Simulation summary

## Nb₆Mo₂WPt₃ [#71]
HSE06 results
ΔEf: -0.2 eV atom⁻¹

## Sc₃Al [#221]
PBEsol results
ΔEf: -0.3 eV atom⁻¹

## KAlPH [#186]
AM05 results
ΔEf: -0.5 eV atom⁻¹

## TiNbCuAl3 [R3m]
PET-OMAD-S (machine-learned potential) results
ΔEf: -0.4 eV atom⁻¹

## ScTaAl₄ [#216]
PET-OMat-S (machine-learned potential) results
ΔEf: -0.3 eV atom⁻¹

## BaSrCa₂Si₂ [#31]
r2SCAN results
ΔEf: -0.5 eV atom⁻¹

## In₆AlP₅As₂ [#160]
HSE06 results
remark: doubtful: it includes the strain energy of another functional's geometry
ΔEf: -0.4 eV atom⁻¹

## CoPtGeSi [#26]
r2SCAN results
ΔEf: -0.4 eV atom⁻¹